Q: What does PET-OMat-S (machine-learned potential) give for cubic HfNiCuIn [F-43m, #216] (under biaxial strain of -3% in the (001) plane)?
A: The volume is 16 Å³/atom.

Q: What does HSE give for LiNi2IO6 [R3]?
A: The volume is 11 Å³/atom.